{"formula": "monoclinic Zn2CdHg3Te6", "sg": "Cm", "xc": "PBEsol+U", "remark": "doubtful: it includes the strain energy of another functional's geometry", "alloy formation enthalpy from the Cm parent compounds ZnHgTe2 and CdHgTe2 [meV atom⁻¹]": 6.621}